Computed values

1. cubic MgLu3O in Pm-3m, biaxially strained by +1% in the (111) plane: HSE density of electronic states g(E) within roughly 0.2 eV on either side of the Fermi level 0.460 states/eV per atom, elastic strain energy 2.115 meV/atom, average in-plane stress (σ_xx + σ_yy)/2 (tensile > 0) 1.564 GPa
2. monoclinic Na2SnO3 in C2/c: r²SCAN Na–neighbour distance averaged over the 5 closest atoms 2.365 Å
3. trigonal TaWMo2C4 in P3m1: HSE calculated band gap 0.00 eV
4. Rb3NaI4 in Cmmm: GGA-PBEsol calculated lowest direct band-gap energy E_dir 3.582 eV